{"formula": "cesium lanthanum zinc telluride CsLaZnTe3", "sg": "Cmcm, orthorhombic", "expt.": "band gap = 2.12 eV (orthorhombic, approximate)", "xc": "hybrid DFT (HSE06)", "calculated direct gap E_g^dir [eV]": 2.32}
{"formula": "Zn2I5Cl", "sg": "P21/m", "xc": "r2SCANh", "calculated direct gap E_g^dir [eV]": 2.34, "bandgap calculated with spin–orbit coupling (SOC) [eV]": 2.26, "density [g/cm^3]": 4.25, "ΔE vs. competing phases [meV atom⁻¹]": 14}
{"formula": "ordered In2.5Al0.5I4", "sg": "F-43m, cubic", "xc": "r2SCAN+rVV10", "calculated direct gap E_g^dir [eV]": 2.53}
{"formula": "BaScInWO6", "sg": "F-43m, cubic", "xc": "hybrid DFT (HSE06)", "calculated direct gap E_g^dir [eV]": 1.91}
{"formula": "CdZnSbAs", "sg": "Pca21, orthorhombic", "xc": "hybrid DFT (HSE06)", "calculated direct gap E_g^dir [eV]": 0.86}
{"formula": "cesium yttrium manganese sulfide CsYMnS3", "sg": "Cmcm, orthorhombic", "xc": "hybrid DFT (HSE06)", "calculated direct gap E_g^dir [eV]": 3.17}
{"formula": "InAlTe2", "sg": "R3m", "xc": "hybrid DFT (HSE06)", "calculated direct gap E_g^dir [eV]": 1.61, "bandgap calculated with spin–orbit coupling (SOC) [eV]": 1.13}
{"formula": "NaLa2BiSeS", "sg": "R3m, rhombohedral", "xc": "hybrid DFT (HSE06)", "calculated direct gap E_g^dir [eV]": 1.68}
{"formula": "(NO)(PF6)", "sg": "P1, triclinic", "xc": "hybrid DFT (HSE06)", "calculated direct gap E_g^dir [eV]": 4.91}
{"formula": "tungsten oxide WO3", "sg": "P63cm, hexagonal", "expt.": "WO3 (P21/c): smallest direct gap = 3.5 eV (direct optical gap, photoelectrochemical), density = 7.16 g/cm³ (specific gravity)", "xc": "hybrid DFT (HSE06)", "calculated direct gap E_g^dir [eV]": 3.49, "density [g/cm^3]": 6.41, "ΔE vs. competing phases [meV atom⁻¹]": 9}
{"formula": "Na8Li(CN2)3(N3)3", "sg": "P4/mmm, tetragonal", "xc": "hybrid DFT (HSE06)", "calculated direct gap E_g^dir [eV]": 4.11}
{"formula": "barium cerium ruthenium oxide Ba3CeRuO6", "sg": "R-3c, rhombohedral", "xc": "hybrid DFT (HSE06)", "calculated direct gap E_g^dir [eV]": 1.83}
{"formula": "SrIn2AsP", "sg": "P21/m", "xc": "hybrid DFT (HSE06)", "calculated direct gap E_g^dir [eV]": 0.83}
{"formula": "sodium scandium titanium oxide NaScTi2O6", "sg": "R3, rhombohedral", "xc": "PBE0", "calculated direct gap E_g^dir [eV]": 6.04, "density [g/cm^3]": 3.26, "ΔE vs. competing phases [meV atom⁻¹]": 57}
{"formula": "Ga2Ge2S7", "sg": "Imm2, orthorhombic", "xc": "hybrid DFT (HSE06)", "calculated direct gap E_g^dir [eV]": 2.39, "bandgap calculated with spin–orbit coupling (SOC) [eV]": 2.36}
{"formula": "HfTiO4", "sg": "I41/amd", "expt.": "HfTiO4 (Pbcn): density = 7.21 g/cm³; HfTiO4 (orthorhombic, Pbcn): optical gap = 3.42 eV (film, as deposited, indirect allowed transition, XPS Hf:Ti 0.48:0.52, optical absorption)", "xc": "PBE0", "calculated direct gap E_g^dir [eV]": 6.13, "bandgap calculated with spin–orbit coupling (SOC) [eV]": 6.13, "density [g/cm^3]": 6.64, "ΔE vs. competing phases [meV atom⁻¹]": 102}